Formula, Symmetry, Functional, Density [g/cm³], Energy above competing phases [meV/atom], Cohesive energy [eV/atom], States at Fermi level [per eV per atom]
tetragonal Ru2YGe2, I4/mmm, r²SCAN, 8.21, -91, 5.60, 0.44
NbRh2, Cmmm, r²SCAN, 11.08, -12, 6.30, 0.57